Computed values

## a-In–Ga–Zn–O with cation ratio In:Ga:Zn = 4:1:1, In atom (with a share of the trapped electrons; neighbours O at 2.08, 2.18 and 2.32 Å; H at 2.19 Å; nearest metal In at 2.90 Å; 1.64 Å from the defect) at an O vacancy holding one H (charge -1; as H on metal; the missing O was bonded to 4 In; nearest metals In at 1.6 Å, In at 2.0 Å, In at 2.3 Å, In at 2.7 Å and In at 3.8 Å)
r²SCAN ΔSCF results
remark: not checked against measurements; a learned potential made the glass; it may ionize in a larger cell; metals trap two of the electrons, and in HSE06 such forms are almost never as stable as charge +1; without the cell's charged background, about 0.2 eV higher per unit of positive charge
core-level In 3d binding-energy shift (relative to its element's mean in the defect-free film): -0.19 eV

## In2O3 (amorphous), In atom (neighbours O at 2.04, 2.09, 2.12 and 2.12 Å; nearest metal In at 3.10 Å; 3.42 Å from the defect) at interstitial H (charge +1; as a hydroxyl; nearest metals In at 2.6 Å, In at 2.6 Å, In at 2.6 Å, In at 2.7 Å and In at 2.8 Å)
HSE06 ΔSCF on r²SCAN geometries results
remark: not checked against measurements; a learned potential made the glass; without the cell's charged background, about 0.2 eV higher per unit of positive charge
core-level In 3d binding-energy shift (relative to its element's mean in the defect-free film): 0.41 eV

## amorphous In-Ga oxide (In:Ga = 3:1), metal atom (of those within 4 Å) whose 1s level changes most at interstitial H (charge +1)
r²SCAN ΔSCF results
remark: not checked against measurements; a learned potential made the glass; without the cell's charged background, about 0.2 eV higher per unit of positive charge; some sites include a lasting rearrangement of the glass
core-level In 3d binding-energy shift (relative to its element's mean in the defect-free film, mean over 25 sites where that is In): 0.19 eV
core-level In 3d binding-energy shift (relative to its element's mean in the defect-free film, lowest of 25 sites where that is In): -0.44 eV
core-level In 3d binding-energy shift (relative to its element's mean in the defect-free film, highest of 25 sites where that is In): 0.75 eV
core-level In 3d binding-energy shift (relative to its element's mean in the defect-free film, mean over the 8 sites where it's bonded to 5 O): 0.25 eV
core-level In 3d binding-energy shift (relative to its element's mean in the defect-free film, mean over the 15 sites where it's bonded to 6 O): 0.13 eV

## indium zinc oxide (amorphous, 1 In per 3 Zn), In atom (neighbours O at 2.07, 2.09, 2.09, 2.13 and 2.27 Å; nearest metal Zn at 3.03 Å; 2.8 Å from the defect) at interstitial H (charge +1; as a hydroxyl; nearest metals Zn at 2.4 Å, Zn at 2.5 Å, Zn at 2.7 Å, In at 2.8 Å and Zn at 3.0 Å)
LAK ΔSCF on r²SCAN geometries results
remark: not checked against measurements; a learned potential made the glass; without the cell's charged background, about 0.2 eV higher per unit of positive charge
core-level In 3d binding-energy shift (relative to its element's mean in the defect-free film): 0.21 eV

## CuAu-type GaInAs2, (Te_As–V_As) defect complex, In and Ga in alternate (001) planes (the real alloy is mostly random), charge 0, atom: In with 1 Ga at 2.71 Å, 2 As at 2.80 to 2.82 Å, 1 In at 2.94 Å and 1 Te at 3.43 Å, part of the defect
HSE06 ΔSCF on r²SCAN geometries results
remark: such values missed their lab check, which had only other elements; one k-point can split like atoms by about 0.3 eV
core-level In 3d binding-energy shift (relative to the perfect crystal): -0.18 eV

## a-In–Ga–Zn–O with cation ratio In:Ga:Zn = 3:1:2, nearest metal to an H on metal at interstitial H (charge -1)
HSE06 ΔSCF on r²SCAN geometries results
remark: not checked against measurements; a learned potential made the glass; without the cell's charged background, about 0.2 eV higher per unit of positive charge; some sites include a lasting rearrangement of the glass; most sites probably have a lower form
core-level In 3d binding-energy shift (relative to its element's mean in the defect-free film, mean over 10 sites where that is In): -0.10 eV
core-level In 3d binding-energy shift (relative to its element's mean in the defect-free film, lowest of 10 sites where that is In): -0.50 eV
core-level In 3d binding-energy shift (relative to its element's mean in the defect-free film, highest of 10 sites where that is In): 0.16 eV
core-level In 3d binding-energy shift (relative to its element's mean in the defect-free film, mean over the 4 sites where it's bonded to 4 O and 1 H): 0.00 eV
core-level In 3d binding-energy shift (relative to its element's mean in the defect-free film, mean over the 6 sites where it's bonded to 5 O and 1 H): -0.17 eV

## a-In–Ga–Zn–O with cation ratio In:Ga:Zn = 2:1:2, In atom (neighbours O at 2.17, 2.18, 2.18, 2.22, 2.22 and 2.43 Å; nearest metal In at 3.09 Å; 3.34 Å from the defect) at interstitial H (charge +1; as a hydroxyl; nearest metals Ga at 2.4 Å, Zn at 2.4 Å, Ga at 2.9 Å, Zn at 3.0 Å and In at 3.3 Å)
LAK ΔSCF on r²SCAN geometries results
remark: not checked against measurements; a learned potential made the glass; without the cell's charged background, about 0.2 eV higher per unit of positive charge
core-level In 3d binding-energy shift (relative to its element's mean in the defect-free film): 0.48 eV

## a-In–Ga–Zn–O with cation ratio In:Ga:Zn = 3:1:1, In atom (with a share of the trapped electrons; neighbours O at 2.12, 2.16, 2.31 and 2.39 Å; nearest metal Zn at 3.13 Å; 1.86 Å from the defect) at an O vacancy (charge 0; the missing O was bonded to 4 In; nearest metals In at 1.9 Å, In at 2.3 Å, In at 2.6 Å, In at 2.6 Å and In at 2.8 Å)
HSE06 ΔSCF on r²SCAN geometries results
remark: not checked against measurements; a learned potential made the glass; it may ionize in a larger cell
core-level In 3d binding-energy shift (relative to its element's mean in the defect-free film): -0.69 eV

## a-In–Ga–Zn–O with cation ratio In:Ga:Zn = 1:4:1, In atom (with a share of the trapped electrons; neighbours O at 2.12, 2.14 and 2.15 Å; nearest metal Ga at 2.72 Å; 3.57 Å from the defect) at interstitial H (charge -1; as a hydroxyl; nearest metals Ga at 2.5 Å, Ga at 2.5 Å, Ga at 2.7 Å, Ga at 2.9 Å and Zn at 2.9 Å)
LAK ΔSCF on r²SCAN geometries results
remark: not checked against measurements; a learned potential made the glass; metals trap two of the electrons, and in HSE06 such forms are almost never as stable as charge +1; includes a lasting rearrangement of the glass; without the cell's charged background, about 0.2 eV higher per unit of positive charge
core-level In 3d binding-energy shift (relative to its element's mean in the defect-free film): -0.89 eV

## indium gallium oxide (amorphous, 1 In per 1 Ga), In atom (neighbours O at 2.05, 2.10, 2.14 and 2.35 Å; H at 1.80 Å; nearest metal Ga at 3.15 Å; 1.8 Å from the defect) at interstitial H (charge -1; as H on metal; nearest metals In at 1.8 Å, In at 2.0 Å, Ga at 3.1 Å, Ga at 3.5 Å and Ga at 3.7 Å)
LAK ΔSCF on r²SCAN geometries results
remark: not checked against measurements; a learned potential made the glass; usually not the lowest form at this charge; without the cell's charged background, about 0.2 eV higher per unit of positive charge
core-level In 3d binding-energy shift (relative to its element's mean in the defect-free film): 0.01 eV

## indium zinc oxide (amorphous, 5 In per 1 Zn), In atom (neighbours O at 2.06, 2.06 and 2.17 Å; H at 1.85 and 1.94 Å; nearest metal In at 3.25 Å; 1.75 Å from the defect) at an O vacancy holding two H (charge 0; as two H on metals; the missing O was bonded to 3 In; nearest metals In at 1.8 Å, In at 2.3 Å, In at 2.4 Å, In at 3.1 Å and In at 3.3 Å)
LAK ΔSCF on r²SCAN geometries results
remark: not checked against measurements; a learned potential made the glass
core-level In 3d binding-energy shift (relative to its element's mean in the defect-free film): 0.05 eV

## amorphous In-Ga-Zn oxide (In:Ga:Zn = 10:1:1), In atom (neighbours O at 2.16, 2.19, 2.19 and 2.20 Å; H at 1.82 Å; nearest metal Ga at 3.37 Å; 1.82 Å from the defect) at interstitial H (charge -1; as H on metal; nearest metals In at 1.8 Å, Zn at 2.2 Å, In at 2.8 Å, In at 3.2 Å and In at 3.2 Å)
HSE06 ΔSCF on r²SCAN geometries results
remark: not checked against measurements; a learned potential made the glass; usually not the lowest form at this charge; includes a lasting rearrangement of the glass; without the cell's charged background, about 0.2 eV higher per unit of positive charge
core-level In 3d binding-energy shift (relative to its element's mean in the defect-free film): 0.06 eV

## amorphous HfO2 on amorphous In3GaZn2O8, In atom (bonded to 4 O at 2.17 to 2.31 Å and 1 Zn at 2.65 Å; 1.9 Å from the defect's centre; 1.4 Å into the amorphous In3GaZn2O8 from the interface) at an O vacancy (charge 0; 0.4 Å into the amorphous HfO2 from the interface) in a stack
PBEsol ΔSCF on HSE06 geometries results
remark: atoms' shifts narrowly missed their lab check; one small model of the interface
core-level In 3d binding-energy shift (relative to the mean line inside the amorphous In3GaZn2O8 without the defect): -0.58 eV
initial-state part of the In 3d shift (relative to the mean line inside the amorphous In3GaZn2O8 without the defect): -0.19 eV
final-state (screening) part of the In 3d shift (relative to the mean line inside the amorphous In3GaZn2O8 without the defect): -0.39 eV

## amorphous In-Ga-Zn oxide (In:Ga:Zn = 5:1:3), In atom (with a share of the trapped electrons; neighbours O at 2.13, 2.18 and 2.29 Å; nearest metal Zn at 2.63 Å; 2.85 Å from the defect) at interstitial H (charge -1; as a hydroxyl; nearest metals Ga at 2.3 Å, Zn at 2.4 Å, In at 2.7 Å, Zn at 2.8 Å and In at 2.9 Å)
HSE06 ΔSCF on r²SCAN geometries results
remark: not checked against measurements; a learned potential made the glass; it may ionize in a larger cell; metals trap two of the electrons, and in HSE06 such forms are almost never as stable as charge +1; includes a lasting rearrangement of the glass; without the cell's charged background, about 0.2 eV higher per unit of positive charge
core-level In 3d binding-energy shift (relative to its element's mean in the defect-free film): -0.81 eV

## indium gallium oxide (amorphous, 1 In per 5 Ga), In atom (neighbours O at 2.02, 2.08, 2.18 and 2.49 Å; H at 1.78 Å; nearest metal In at 3.12 Å; 1.78 Å from the defect) at interstitial H (charge -1; as H on metal; nearest metals In at 1.8 Å, In at 2.0 Å, Ga at 2.8 Å, Ga at 2.8 Å and In at 3.2 Å)
r²SCAN ΔSCF results
remark: not checked against measurements; a learned potential made the glass; usually not the lowest form at this charge; includes a lasting rearrangement of the glass; without the cell's charged background, about 0.2 eV higher per unit of positive charge
core-level In 3d binding-energy shift (relative to its element's mean in the defect-free film): 0.03 eV

## amorphous In-Ga oxide (In:Ga = 2:1), In atom (with a share of the trapped electrons; neighbours O at 2.18, 2.18, 2.18 and 2.21 Å; nearest metal In at 2.82 Å; 1.88 Å from the defect) at an O vacancy with one H 2.6 Å away (charge -1; as H on metal; the missing O was bonded to 2 In and 1 Ga; the metals nearest to the vacant site are In at 1.4 Å, In at 1.9 Å, Ga at 2.2 Å, In at 3.4 Å and In at 3.4 Å)
r²SCAN ΔSCF results
remark: not checked against measurements; a learned potential made the glass; metals trap two of the electrons, and in HSE06 such forms are almost never as stable as charge +1; without the cell's charged background, about 0.2 eV higher per unit of positive charge
core-level In 3d binding-energy shift (relative to its element's mean in the defect-free film): -0.23 eV

## indium zinc oxide (amorphous, 2 In per 1 Zn), In atom (neighbours O at 2.07, 2.07, 2.08, 2.09 and 2.18 Å; nearest metal Zn at 3.22 Å; 2.63 Å from the defect) at interstitial H (charge +1; as a hydroxyl; nearest metals Zn at 2.4 Å, In at 2.6 Å, In at 2.7 Å, In at 2.7 Å and Zn at 3.0 Å)
r²SCAN ΔSCF results
remark: not checked against measurements; a learned potential made the glass; includes a lasting rearrangement of the glass; without the cell's charged background, about 0.2 eV higher per unit of positive charge
core-level In 3d binding-energy shift (relative to its element's mean in the defect-free film): -0.12 eV

## indium zinc oxide (amorphous, 1 In per 1 Zn), In atom (with a share of the trapped electrons; neighbours O at 2.23, 2.27, 2.29 and 2.31 Å; nearest metal Zn at 2.93 Å; 1.93 Å from the defect) at an O vacancy with one H 2.3 Å away (charge -1; as H on metal; the missing O was bonded to 1 In and 3 Zn; the metals nearest to the vacant site are In at 1.9 Å, Zn at 2.0 Å, Zn at 2.2 Å, Zn at 2.2 Å and In at 3.0 Å)
r²SCAN ΔSCF results
remark: not checked against measurements; a learned potential made the glass; it may ionize in a larger cell; metals trap two of the electrons, and in HSE06 such forms are almost never as stable as charge +1; without the cell's charged background, about 0.2 eV higher per unit of positive charge
core-level In 3d binding-energy shift (relative to its element's mean in the defect-free film): -0.58 eV

## a-In–Ga–Zn–O with cation ratio In:Ga:Zn = 1:2:1, In atom (neighbours O at 2.08, 2.16, 2.17, 2.23 and 2.27 Å; nearest metal Ga at 2.93 Å; 3.03 Å from the defect) at an O vacancy (charge +2; the missing O was bonded to 1 In, 1 Ga and 1 Zn; nearest metals Ga at 1.9 Å, Zn at 2.1 Å, In at 3.0 Å, In at 3.1 Å and In at 3.4 Å)
LAK ΔSCF on r²SCAN geometries results
remark: not checked against measurements; a learned potential made the glass; the structure isn't a minimum in HSE06; includes a lasting rearrangement of the glass; without the cell's charged background, about 0.2 eV higher per unit of positive charge
core-level In 3d binding-energy shift (relative to its element's mean in the defect-free film): 1.10 eV

## a-In–Ga–Zn–O with cation ratio In:Ga:Zn = 2:1:1, In atom (with a share of the trapped electrons; neighbours O at 2.13, 2.15 and 2.16 Å; nearest metal Ga at 2.64 Å; 1.73 Å from the defect) at an O vacancy with one H 2.3 Å away (charge -1; as H on metal; the missing O was bonded to 1 In and 2 Ga; the metals nearest to the vacant site are Ga at 1.7 Å, In at 1.7 Å, Ga at 2.2 Å, Zn at 3.2 Å and In at 3.2 Å)
r²SCAN ΔSCF results
remark: not checked against measurements; a learned potential made the glass; it may ionize in a larger cell; metals trap two of the electrons, and in HSE06 such forms are almost never as stable as charge +1; without the cell's charged background, about 0.2 eV higher per unit of positive charge
core-level In 3d binding-energy shift (relative to its element's mean in the defect-free film): -0.46 eV

## indium gallium oxide (amorphous, 1 In per 2 Ga), In atom (with a share of the trapped electrons; neighbours O at 2.08, 2.23, 2.41 and 2.51 Å; nearest metal Ga at 2.69 Å; 1.58 Å from the defect) at an O vacancy holding one H (charge -1; as H on metal; the missing O was bonded to 1 In and 2 Ga; nearest metals Ga at 1.5 Å, In at 1.6 Å, Ga at 2.3 Å, Ga at 3.3 Å and In at 3.4 Å)
LAK ΔSCF on r²SCAN geometries results
remark: not checked against measurements; a learned potential made the glass; metals trap two of the electrons, and in HSE06 such forms are almost never as stable as charge +1; without the cell's charged background, about 0.2 eV higher per unit of positive charge
core-level In 3d binding-energy shift (relative to its element's mean in the defect-free film): -0.31 eV

## a-In–Ga–Zn–O with cation ratio In:Ga:Zn = 2:3:1, In atom (with a share of the trapped electrons; neighbours O at 2.12, 2.18, 2.21 and 2.23 Å; nearest metal Ga at 2.61 Å; 1.56 Å from the defect) at an O vacancy with one H 4.2 Å away (charge -1; as H on metal; the missing O was bonded to 2 In and 2 Ga; the metals nearest to the vacant site are In at 1.6 Å, Zn at 1.8 Å, Ga at 1.9 Å, Ga at 3.1 Å and Ga at 3.6 Å)
HSE06 ΔSCF on r²SCAN geometries results
remark: not checked against measurements; a learned potential made the glass; it may ionize in a larger cell; metals trap two of the electrons, and in HSE06 such forms are almost never as stable as charge +1; without the cell's charged background, about 0.2 eV higher per unit of positive charge
core-level In 3d binding-energy shift (relative to its element's mean in the defect-free film): -0.65 eV

## non-crystalline Al2O3 layer over a non-crystalline In3GaZn2O8 underlayer, In atom (bonded to 5 O at 2.05 to 2.36 Å; 3.3 Å from the defect's centre; 0.4 Å into the amorphous In3GaZn2O8 from the interface) at C on O's site with added H (charge +7; 0.6 Å into the amorphous In3GaZn2O8 from the interface) in a stack
r²SCAN ΔSCF on HSE06 geometries results
remark: atoms' shifts narrowly missed their lab check; one small model of the interface; includes a wider rearrangement of the stack; an unsure alignment; atoms move off their sites
core-level In 3d binding-energy shift (relative to the mean line inside the amorphous In3GaZn2O8 without the defect): 1.50 eV

## amorphous In-Ga-Zn oxide (In:Ga:Zn = 2:1:3), In atom (with a share of the trapped electrons; neighbours O at 2.10, 2.30, 2.30, 2.39 and 2.43 Å; nearest metal In at 2.73 Å; 1.76 Å from the defect) at an O vacancy with one H 2.2 Å away (charge -1; as H on metal; the missing O was bonded to 1 Ga and 2 Zn; the metals nearest to the vacant site are In at 1.6 Å, In at 1.8 Å, Ga at 2.5 Å, Zn at 2.6 Å and Zn at 3.2 Å)
r²SCAN ΔSCF results
remark: not checked against measurements; a learned potential made the glass; the structure isn't a minimum in HSE06; metals trap two of the electrons, and in HSE06 such forms are almost never as stable as charge +1; includes a lasting rearrangement of the glass; without the cell's charged background, about 0.2 eV higher per unit of positive charge
core-level In 3d binding-energy shift (relative to its element's mean in the defect-free film): -0.23 eV

## wurtzite GaN (#186), (In_Ga–O_N) defect complex, charge +1, atom: In with 3 N at 2.08 to 2.09 Å and 1 O at 2.17 Å, part of the defect
PBEsol ΔSCF on r²SCAN geometries results
remark: such values missed their lab check, which had only other elements
core-level In 3d binding-energy shift (relative to In on Ga's site at charge 0): 0.82 eV

## α-SnO (P4/nmm), In on Sn's site next to a vacancy of O, charge +1, atom: In with 3 O at 2.28 to 2.41 Å, part of the defect
r²SCAN ΔSCF results
remark: such values missed their lab check, which had only other elements
core-level In 3d binding-energy shift (relative to In on Sn's site at charge -1): 0.54 eV
initial-state part of the In 3d shift (relative to In on Sn's site at charge -1): 0.59 eV
final-state (screening) part of the In 3d shift (relative to In on Sn's site at charge -1): -0.05 eV

## a-In–Ga–Zn–O with cation ratio In:Ga:Zn = 1:1:2, In atom (with a share of the trapped electrons; neighbours O at 2.15, 2.25, 2.26, 2.26 and 2.47 Å; nearest metal Zn at 2.60 Å; 4.14 Å from the defect) at interstitial H (charge -1; as a hydroxyl; nearest metals Zn at 2.5 Å, Zn at 2.5 Å, Zn at 2.7 Å, Ga at 2.8 Å and In at 3.1 Å)
r²SCAN ΔSCF results
remark: not checked against measurements; a learned potential made the glass; it may ionize in a larger cell; metals trap two of the electrons, and in HSE06 such forms are almost never as stable as charge +1; includes a lasting rearrangement of the glass; without the cell's charged background, about 0.2 eV higher per unit of positive charge
core-level In 3d binding-energy shift (relative to its element's mean in the defect-free film): -0.91 eV

## amorphous In-Ga-Zn oxide (In:Ga:Zn = 4:2:3), In atom (with a share of the trapped electrons; neighbours O at 2.11, 2.12, 2.17 and 2.20 Å; nearest metal Zn at 2.60 Å; 2.17 Å from the defect) at an O vacancy with one H 3.7 Å away (charge -1; as H on metal; the missing O was bonded to 1 In, 1 Ga and 2 Zn; the metals nearest to the vacant site are Zn at 1.6 Å, In at 2.0 Å, In at 2.2 Å, Zn at 2.3 Å and Ga at 3.0 Å)
r²SCAN ΔSCF results
remark: not checked against measurements; a learned potential made the glass; it may ionize in a larger cell; metals trap two of the electrons, and in HSE06 such forms are almost never as stable as charge +1; without the cell's charged background, about 0.2 eV higher per unit of positive charge
core-level In 3d binding-energy shift (relative to its element's mean in the defect-free film): -0.07 eV

## monoclinic HfO2 (P21/c), In on Hf's site next to interstitial Li, charge 0, atom: In with 7 O at 2.14 to 2.44 Å and 1 Li at 2.36 Å, part of the defect
PBEsol ΔSCF on r²SCAN geometries results
remark: such values missed their lab check, which had only other elements
core-level In 3d binding-energy shift (relative to In on Hf's site at charge -1): 0.32 eV

## non-crystalline Al2O3 layer over a non-crystalline InGaZnO4 underlayer, In atom (bonded to 4 O at 2.03 to 2.17 Å; 3.7 Å from the defect's centre; 0.5 Å into the amorphous InGaZnO4 from the interface) at an O vacancy with added N (charge +5; 3.5 Å into the amorphous InGaZnO4 from the interface) in a stack
PBEsol ΔSCF on HSE06 geometries results
remark: atoms' shifts narrowly missed their lab check; one small model of the interface; includes a wider rearrangement of the stack; an unsure alignment; atoms move off their sites; the defect has rebonded away from its first site; a final state kept from drawing electrons into an empty level
core-level In 3d binding-energy shift (relative to the mean line inside the amorphous InGaZnO4 without the defect): 1.52 eV
initial-state part of the In 3d shift (relative to the mean line inside the amorphous InGaZnO4 without the defect): 1.57 eV
final-state (screening) part of the In 3d shift (relative to the mean line inside the amorphous InGaZnO4 without the defect): -0.05 eV

## amorphous In-Ga-Zn oxide (In:Ga:Zn = 1:3:6), In atom (with a share of the trapped electrons; neighbours O at 2.06, 2.11 and 2.18 Å; nearest metal Ga at 2.63 Å; 1.62 Å from the defect) at an O vacancy (charge 0; the missing O was bonded to 1 In, 1 Ga and 2 Zn; nearest metals In at 1.6 Å, Ga at 1.9 Å, Zn at 2.1 Å, Zn at 2.1 Å and Zn at 3.5 Å)
r²SCAN ΔSCF results
remark: not checked against measurements; a learned potential made the glass
core-level In 3d binding-energy shift (relative to its element's mean in the defect-free film): 0.14 eV

## zinc-blende InP, Ag_In defect, charge -2, atom: In with 4 P at 2.52 to 2.58 Å, 4.1 Å from the defect
r²SCAN ΔSCF results
remark: such values missed their lab check, which had only other elements; one k-point can split like atoms by about 0.3 eV
core-level In 3d binding-energy shift (relative to the perfect crystal): -0.59 eV
initial-state part of the In 3d shift (relative to the perfect crystal): -0.58 eV
final-state (screening) part of the In 3d shift (relative to the perfect crystal): -0.01 eV